compound; system; method; remark; thermodynamic transition level ε(+2/+1) relative to the 4H-SiC valence band maximum [eV]; thermodynamic transition level ε(+1/-1) relative to the 4H-SiC valence band maximum [eV]
a Si vacancy near the interface of nitrided SiO2 on the polar faces of 4H-SiC; 3.2 Å into the 4H-SiC from interface 1, the Si face, (0001), of 4H-SiC against nitrided SiO2; HISS; "one site in one model; the defect moves or rebonds away from this site; its rebonding leaves an atom further out short of a bond; the same calculation in HSE06 missed its lab check"; 1.16; 2.15